Calculated properties

* third transition state in the aqueous cleavage of the Si-F bond of Si(OH)3-F by water (helped by H3PO4), 3 further explicit waters, etchant at 1 mol/L, associative path; at this point: Si-F breaks and H transfer: ωB97M-V/SMD//B3LYP-D4 bond order (Wiberg) of the Si–F linkage to the departing fragment 0.22, IAO charge on the central Si atom 1.92 e, IAO charge on the leaving F -0.65 e
* third transition state in the aqueous cleavage of the Si-F bond of Si(OSiH3)3-F (a cluster model of fluorinated SiO2) by water (helped by NH3), 3 further explicit waters, etchant at 1 mol/L, associative path; at this point: Si-F breaks: ωB97M-V/SMD//B3LYP-D4 bond order (Wiberg) of the Si–F linkage to the departing fragment 0.20, IAO charge on the central Si atom 1.89 e, IAO charge on the leaving F -0.64 e
* the second transition state in the aqueous cleavage of the Si-F bond of Si(OH)3-F by H3PO4, 3 further explicit waters, etchant at 1 mol/L, associative path; at this point: Si-F breaks and H transfer: ωB97M-V/SMD//B3LYP-D4 bond order (Wiberg) of the Si–F linkage to the departing fragment 0.23, IAO charge on the central Si atom 1.93 e, IAO charge on the leaving F -0.62 e
* second transition state in the aqueous cleavage of the Si-F bond of Si(OH)F2-F by OH⁻, 3 further explicit waters, etchant at 1 mol/L, associative path; at this point: Si-F breaks: ωB97M-V/SMD//B3LYP-D4 bond order (Wiberg) of the Si–F linkage to the departing fragment 0.13, IAO charge on the central Si atom 2.03 e, IAO charge on the leaving F -0.69 e
* aqueous-phase Si(OSiH₃)₃-F, before any attack on the bond shown by the dash: ωB97M-V/SMD//B3LYP-D4 bond order (Wiberg) of the Si–F linkage to the departing fragment 0.63, IAO charge on the central Si atom 2.02 e, IAO charge on the leaving F -0.58 e, energy of the highest occupied molecular orbital -11.240 eV, lowest virtual orbital energy ε_L (possibly a diffuse state) 0.705 eV
* intermediate in the aqueous cleavage of the Si-F bond of Si(OSiH3)3-F (a cluster model of fluorinated SiO2) by acid hydrolysis with H3O⁺, 3 further explicit waters, etchant at 1 mol/L, associative path; at this point: adduct: ωB97M-V/SMD//B3LYP-D4 bond order (Wiberg) of the Si–F linkage to the departing fragment 0.53, IAO charge on the central Si atom 1.92 e, IAO charge on the leaving F -0.61 e
* second transition state in the aqueous cleavage of the Si-F bond of Si(OH)3-F by water (helped by HF), 3 further explicit waters, etchant at 1 mol/L, associative path; at this point: Si-F breaks and H transfer: ωB97M-V/SMD//B3LYP-D4 bond order (Wiberg) of the Si–F linkage to the departing fragment 0.24, IAO charge on the central Si atom 1.91 e, IAO charge on the leaving F -0.62 e
* the intermediate in the aqueous cleavage of the Si-F bond of Si(SiH3)3-F (a cluster model of silicon after a halogen's etch) by OH⁻, 3 further explicit waters, etchant at 1 mol/L, associative path; at this point: adduct: ωB97M-V/SMD//B3LYP-D4 bond order (Wiberg) of the Si–F linkage to the departing fragment 0.36, IAO charge on the central Si atom 0.61 e, IAO charge on the leaving F -0.69 e, Wiberg bond index (WBI) for the new Si-O bond 0.46
* second transition state in the aqueous cleavage of the Si-F bond of Si(OSiH3)3-F (a cluster model of fluorinated SiO2) by water, 3 further explicit waters, in pure water, associative path; at this point: 3 H transfers: ωB97M-V/SMD//B3LYP-D4 bond order (Wiberg) of the Si–F linkage to the departing fragment 0.46, IAO charge on the central Si atom 1.89 e, IAO charge on the leaving F -0.63 e